| compound | case | theory | remark | result |
|---|---|---|---|---|
| a 4-layer stack of GaS in AbbA CaaC BccB CbbC stacking | sites lettered from the bottom, anions in capitals | DFT (LDA) | not checked against measurements | lattice const. (fixed to the 1L value) 3.532 Å; Δφ (electrostatic potential in vacuum, above minus below) 46.2 mV; out-of-plane 2D polarization (positive upward) 0.409 pC/m |
| hexagonal lanthanum(III) oxide | F–N complex (F_O–N_O), charge state 0, on the O site with 6 La neighbors at 2.73 Å and the O site with 4 La neighbors at 2.37–2.45 Å | DFT-r2SCAN | - | average net Bader charge of 2 lanthanum atoms at a distance of 2.1 Å from the defect centre 2.01 e; Bader atomic charge at a single La site (distance to defect centre: 2.9 Å) 2.08 e; La QTAIM charge (single atom, 3.5 Å from the defect centre, lower-valued of 2 site types there) 2.02 e; La QTAIM charge (single atom, 3.5 Å from the defect centre, higher-valued of 2 site types there) 2.09 e; average net Bader charge of 2 oxygen atoms at a distance of 3.6 Å from the defect centre -1.36 e; average net Bader charge of 2 oxygen atoms at a distance of 3.7 Å from the defect centre -1.37 e |
| subsurface O_i in NiAl(100) (Al termination) | O in its lowest-energy position at depths up to 2.15 Å, 1.5 atoms nm⁻² | rev-vdW-DF2 | - | O z-coordinate relative to the top atoms of the clean slab (positive towards vacuum) -1.77 Å; nearest-neighbor O–Al distance 1.85 Å; nearest-neighbor O–Ni distance 2.09 Å; Bader charge on O -1.63 e |
| fluorinated ZnO(10-10) surface of wurtzite, 11.9 F per nm² | C atom (in CH3; bonded to 3 H, and to Zn of the surface) of reacted GaMe3 (split into C2H6Ga (on F and O) and CH3 (on Zn)), adsorbed at an areal density of 0.75/nm² | r2SCAN ΔSCF on r2SCAN+rVV10 geometries | its lab check passed, but had no case like this; the surface is metastable, as it has a lower form; other products may be lower | C 1s core ionization energy (relative to the vacuum level of the surface with no adsorbate, calibrated using one experimental peak) 289.90 eV |